| Crystal | System | Functional | Remark | Result |
|---|---|---|---|---|
| the aqueous reaction HF + SiH(OH)(GeH3)2 → SiHF(GeH3)2 + H2O | undissociated molecules at 1 mol/L in pure water, no explicit solvent | DLPNO-CCSD(T)/CBS//B3LYP-D4 plus ωB97M-V/SMD solvation | checked against only a few measurements; the continuum hydrates HF too weakly | Gibbs energy of reaction at 25 °C -31.8 kJ/mol |
| the aqueous reaction CH3C(O)OOH + SiF3(Ge(SiH3)3) → CH3COOH + SiF3(OGe(SiH3)3) | undissociated molecules at 1 mol/L in pure water, no explicit solvent | DLPNO-CCSD(T)/CBS//B3LYP-D4 plus ωB97M-V/SMD solvation | checked against only a few measurements | Gibbs energy of reaction at 25 °C -451.8 kJ/mol |
| aqueous reaction H3PO4 + Zn(OH)(SH)(H2O)2 → Zn(OH)(OP(O)(OH)2)(H2O)2 + H2S | undissociated solutes at 1 mol L⁻¹ in pure water, no explicit solvent molecules | ωB97M-V/C-PCM//B3LYP-D4 | checked against only a few measurements | Gibbs energy of reaction at 25 °C -4.9 kJ/mol |
| aqueous reaction H14N6Si4 (SMILES N[Si]1(N)N[SiH2]N[SiH2]N[SiH2]N1) + H2O → Si(OH)(NH2)2(NHSiH2NHSiH2NHSiH2NH2) | undissociated solutes at 1 mol L⁻¹ in pure water, no explicit solvent molecules | DLPNO-CCSD(T)/CBS//B3LYP-D4 plus ωB97M-V/SMD solvation | checked against only a few measurements | Gibbs energy of reaction at 25 °C -14.0 kJ/mol |
| aqueous reaction H2O2 + H16Ge10 (SMILES [GeH2]1[GeH]2[GeH2][GeH]3[GeH2][GeH]1[GeH2][GeH]([GeH2]2)[GeH2]3) → H2O + H16Ge10O (SMILES [O]1[GeH2][GeH]2[GeH2][GeH]3[GeH2][GeH]1[GeH2][GeH]([GeH2]2)[GeH2]3) | undissociated solutes at 1 mol L⁻¹ in pure water, no explicit solvent molecules | PBE0-D3(BJ)/SMD//B3LYP-D4 | checked against only a few measurements | Gibbs energy of reaction at 25 °C -309.8 kJ/mol |
| aqueous reaction H2O2 + H8O6Si4 (SMILES O[Si]1(O)O[SiH2]O[SiH2]O[SiH2]O1) → Si(OH)2(OOH)(OSiH2OSiH2OSiH2OH) | undissociated solutes at 1 mol L⁻¹ in pure water, no explicit solvent molecules | ωB97M-V/SMD//B3LYP-D4 | checked against only a few measurements | Gibbs energy of reaction at 25 °C 51.2 kJ/mol; electronic energy of reaction 6.7 kJ/mol |
| reaction of SiF2(CH3)(OSiH3) with HF in water to give SiF3(CH3) and SiH3(OH) | undissociated solutes at 1 mol L⁻¹ in pure water, no explicit solvent molecules | DLPNO-CCSD(T)/CBS//B3LYP-D4 plus ωB97M-V/SMD solvation | checked against only a few measurements; the continuum hydrates HF too weakly | Gibbs energy of reaction at 25 °C -21.4 kJ/mol |
| reaction of TiF3(OSi(OH)3) with H2O in water to yield Si(OH)4 and TiF3(OH) | undissociated solutes at 1 mol L⁻¹ in pure water, no explicit solvent molecules | PBE0-D3(BJ)/SMD//B3LYP-D4 | checked against only a few measurements | Gibbs energy of reaction at 25 °C 1.4 kJ/mol |
| transformation of Si(OH)3(OSi(OSiH3)3) into Si(OH)3(OP(O)(OH)2) by aqueous H3PO4 with release of Si(OH)(OSiH3)3 | undissociated solutes at 1 mol L⁻¹ in pure water, no explicit solvent molecules | DLPNO-CCSD(T)/CBS//B3LYP-D4 plus ωB97M-V/SMD solvation | checked against only a few measurements | Gibbs energy of reaction at 25 °C 9.4 kJ/mol |
| the aqueous reaction CH3COOH + SiF(OSiH3)3 → SiF(OSiH3)2(OC(O)(CH3)) + SiH3(OH) | undissociated molecules at 1 mol/L in pure water, no explicit solvent | DLPNO-CCSD(T)/CBS//B3LYP-D4 plus ωB97M-V/SMD solvation | checked against only a few measurements | Gibbs energy of reaction at 25 °C 31.2 kJ/mol |
| the aqueous reaction H2O2 + SiF2(OH)(NHSiH3) → SiH3(NH2) + SiF2(OH)(OOH) | undissociated molecules at 1 mol/L in pure water, no explicit solvent | ωB97M-V/SMD//B3LYP-D4 | checked against only a few measurements | Gibbs energy of reaction at 25 °C 2.9 kJ/mol; electronic energy of reaction 5.7 kJ/mol |
| reaction of Si(OH)3(Si(GeH3)(SiH3)2) with H2O in water to yield Si(OH)4 and SiH(GeH3)(SiH3)2 | undissociated solutes at 1 mol L⁻¹ in pure water, no explicit solvent molecules | ωB97M-V/SMD//B3LYP-D4 | checked against only a few measurements | Gibbs energy of reaction at 25 °C -115.3 kJ/mol; electronic energy of reaction -92.8 kJ/mol |
| the aqueous reaction S(O)2(OH)(OOH) + Ge(OH)(SiH3)3 → H2SO4 + Ge(OH)(SiH3)2(OSiH3) | undissociated molecules at 1 mol/L in pure water, no explicit solvent | PBE0-D3(BJ)/SMD//B3LYP-D4 | checked against only a few measurements | Gibbs energy of reaction at 25 °C -439.7 kJ/mol |
| reaction of Br2 with SiH(OSiH3)3 in water to give HBr and SiBr(OSiH3)3 | undissociated solutes at 1 mol L⁻¹ in pure water, no explicit solvent molecules | PBE0-D3(BJ)/SMD//B3LYP-D4 | checked against only a few measurements | Gibbs energy of reaction at 25 °C -194.6 kJ/mol |
| the aqueous reaction H2O + Sn(OH)(CH3)2(OSn(OH)2(CH3)) → Sn(OH)2(CH3)2 + Sn(OH)3(CH3) | undissociated molecules at 1 mol/L in pure water, no explicit solvent | ωB97M-V/C-PCM//B3LYP-D4 | checked against only a few measurements | Gibbs energy of reaction at 25 °C -3.3 kJ/mol |
| formation of [BH4]⁻ and SiH2(OH)(ONH2) from [SiH2(OH)(BH3)]⁻ and NH2OH in aqueous solution | undissociated solutes at 1 mol L⁻¹ in pure water, no explicit solvent molecules | ωB97M-V/C-PCM//B3LYP-D4 | checked against only a few measurements; continuum solvation is poor at so high a charge | Gibbs energy of reaction at 25 °C -86.7 kJ/mol |
| reaction H2O2 + Ga(OH)2(NHGaF2(H2O))(H2O) → GaF2(OOH)(H2O) + Ga(OH)2(NH2)(H2O) in water | undissociated solutes at 1 mol L⁻¹ in pure water, no explicit solvent molecules | LC-ωPBE-D3(BJ)/SMD//B3LYP-D4 | checked against only a few measurements | Gibbs energy of reaction at 25 °C 18.4 kJ/mol |